Calculated properties

When diffusion of subsurface F toward the Ni/Si-terminated NiSi(111) surface (lattice axes b < a < c, F coverage 10.4 nm⁻² (8 atoms per cell), most weakly bound adatom moved from its most stable site up to 2.15 Å deep to its most stable surface site, other adatoms remaining on the surface) is calculated with rev-vdW-DF2 (remark: not checked against measurements; metastable, as a structure with another adatom moved lies lower; the saddle leads to a state with another adatom moved), the Ea (overall, without ZPE) is 0.16 eV and the ZPE correction to the activation energy is -0.02 eV.
We ran RPBE on rescaled rev-vdW-DF2 geometries on outward diffusion of F at the Si-terminated tetragonal WSi2(112) surface (the most weakly bound atom of an adsorbed layer of 4.8 F atoms/nm² (4 per cell), with the others left on the surface, from its most stable site 2.15 to 4.3 Å deep to that up to 2.15 Å deep) (remark: not checked against measurements; metastable, as a structure with a displaced host atom lies lower) and found that its Ea (overall, without ZPE) is 0.95 eV.
We ran RPBE on rescaled rev-vdW-DF2 geometries on outward diffusion of F at the Al/Co-terminated CoAl(110) surface (the most weakly bound atom of an adsorbed layer of 4.4 F atoms/nm² (3 per cell), with the others left on the surface, from its most stable site up to 2.15 Å deep to that on the surface) (remark: not checked against measurements) and found that its Ea (overall, without ZPE) is 0.06 eV.
We ran rev-vdW-DF2//r2SCAN+rVV10 on the ligand transfer F* + Zn(acac)2 → acac* + ZnF(acac), which hands acac to the added Al atom (originally bonded to 5 F) on α-AlF3(01-12) + 1 AlF3 (simulation cell with a 1.92 nm² cross-section parallel to the surface) (remark: r2SCAN+rVV10 missed its lab check on barriers; a higher saddle may lie on the way; a lower path may exist; a more strongly bound state lies off this path; the barrier may be largely the molecule's release from another site; the product has a lower form; the products lie above the transition state; the saddle covers only part of the step) and found that its Ea,overall (largest rise from any state to a later one, incl. desorption) is 2.06 eV.
When inward transport of fluorine atoms at the (100)-oriented rhodium surface (F coverage 10.4 nm⁻² (6 per cell), least strongly bound atom, lowest-energy adsorption site → lowest-energy subsurface site (depth ≤ 2.15 Å), others stay on the surface) is calculated with BEEF-vdW on rescaled rev-vdW-DF2 geometries (remark: not checked against measurements; the saddle leads to a state with another adatom moved), the Ea (overall, without ZPE) is 2.32 eV.
When the ligand transfer F* + HI → I* + HF, which hands I to a top Hf atom (originally bonded to 5 F and 1 O) on a-HfO2 surface, F surface density 6.7 nm⁻² (simulation cell with a 1.19 nm² cross-section parallel to the surface) is calculated with ωB97M-V//r2SCAN+rVV10 (remark: r2SCAN+rVV10 missed its lab check on barriers; a more strongly bound state lies off this path; one patch of a glass that a learned potential made; the barrier may be largely the molecule's release from another site; the products lie above the transition state; the saddle covers only part of the step; the surface is metastable, as it has a lower form), the Ea,overall (largest rise from any state to a later one, incl. desorption) is 0.85 eV.
We ran BEEF-vdW on rescaled rev-vdW-DF2 geometries on F diffusion toward the bulk at the N-terminated (10-11) face of ε-phase TaN (from the most stable adsorbed state of F to its most stable absorbed state at depth ≤ 2.15 Å, at 1.2 atoms/nm²) (remark: not checked against measurements; the saddle leads to a state with a displaced host atom) and found that its Ea (overall, without ZPE) is 4.98 eV.
We ran HSE06-D3(BJ)//r2SCAN+rVV10 on the ligand transfer F* + AlCl(CH3)2 → CH3* + AlFCl(CH3), which hands CH3 to a top Zn atom (originally bonded to 5 F) on (110) ZnF2 surface (simulation cell with a 1.65 nm² cross-section parallel to the surface) (remark: r2SCAN+rVV10 missed its lab check on barriers; a higher saddle may lie on the way; a more strongly bound state lies off this path) and found that its Ea,overall (largest rise from any state to a later one, incl. desorption) is 2.31 eV.
When the ligand transfer F* + SiHCl(CH3)2 → Cl* + SiHF(CH3)2, which hands Cl to a top Cd atom (originally bonded to 7 F) on (111) CdF2 surface (simulation cell with a 1.50 nm² cross-section parallel to the surface) is calculated with HSE06-D3(BJ)//r2SCAN+rVV10 (remark: r2SCAN+rVV10 missed its lab check on barriers; a more strongly bound state lies off this path), the Ea,overall (largest rise from any state to a later one, incl. desorption) is 0.42 eV.
When inward transport of fluorine atoms at the (100)-oriented molybdenum surface (from the most stable adsorbed state of F to its most stable absorbed state at depth ≤ 2.15 Å, at 1.3 atoms/nm²) is calculated with r2SCAN+rVV10 on rescaled rev-vdW-DF2 geometries (remark: not checked against measurements), the Ea (overall, without ZPE) is 5.75 eV.
We ran ωB97M-V//r2SCAN+rVV10 on the ligand transfer F* + Hhfac → hfac* + HF, which hands hfac to a top Al atom (originally bonded to 2 O and 2 F) on fluorinated α-Al2O3(0001) with 10.2 F/nm² (simulation cell with a 1.37 nm² cross-section parallel to the surface) (remark: r2SCAN+rVV10 missed its lab check on barriers; a more strongly bound state lies off this path; the starting site has a lower form) and found that its Ea,overall (largest rise from any state to a later one, incl. desorption) is 0.69 eV.
When inward diffusion of hydrogen at the Al-terminated (110) face of γ-TiAl (indices of the four-atom cell, 1.5 H atoms/nm², from its most stable site up to 2.15 Å deep to that 2.15 to 5 Å deep) is calculated with r2SCAN+rVV10 on rescaled rev-vdW-DF2 geometries (remark: not checked against measurements; the slab may have a lower magnetic state), the Ea (overall, without ZPE) is 0.50 eV.